DFT-HSE06 predicts that H(O) in B-tantalum pentoxide (site 8f (2 × Ta, mean bond length 1.92 Å)) has a r_min(H–Ta), charge state q = +1 of 1.94 Å, an off-center displacement of H (charge state +1) of 0.12 Å, a r_min(H–Ta), charge state q = 0 of 1.92 Å and an off-center displacement of H (charge state 0) of 0.09 Å.